First-principles data

Y4IrPd3 (Pmm2); DFT (r2SCAN); optical absorption per unit volume of a small spherical particle in water between 400 and 700 nm: 18 μm²/μm³; optical absorption per unit volume of a small spherical particle in water between 700 and 1350 nm: 6.5 μm²/μm³